Formula & Space group & Theory & Result \\
\hline
Ba$_2$La$_3$Ti$_3$NbO$_{15}$ & No. 158 & r²SCAN & mean atomic volume 13.2 Å3/atom \\
CrAl & Fd-3m & r²SCAN & computed smallest direct gap 1.17 eV \\
K2Co(H2P2O7)2·2H2O & P-1 & r2SCAN+U & bulk elastic modulus 25 GPa \\
Ag2SnTe2 & Pm & r2SCAN+rVV10 & bulk elastic modulus 32 GPa \\